rigid-ion Morse (force field) gives TiSiO4 in No. 3 (-3.6% uniaxial strain along [010], other dimensions held) an energy difference ΔE with respect to the unstrained lattice of 9.807 meV atom⁻¹ and a uniaxial stress (tension positive) of -5.285 GPa.